First-principles data

| Compound | Symmetry | Case | Functional | Remark | Log10 of the vacancies per host atom needed to trap half of the C (100 °C) | Log10 of the vacancies per host atom needed to trap half of the C (400 °C) | Log10 of the vacancies per host atom needed to trap half of the C (800 °C) |
|---|---|---|---|---|---|---|---|
| NiSi2 | Fm-3m | C trapped at a vacancy of Si | RPBE on rescaled r2SCAN geometries | not checked against measurements | -11.9 | -6.5 | -4.0 |
| Ta4N3 | I4/mmm | carbon trapped by the nitrogen vacancy, most stable of the nonequivalent N vacancy sites | r²SCAN | not checked against measurements | -9.2 | -5.5 | -3.7 |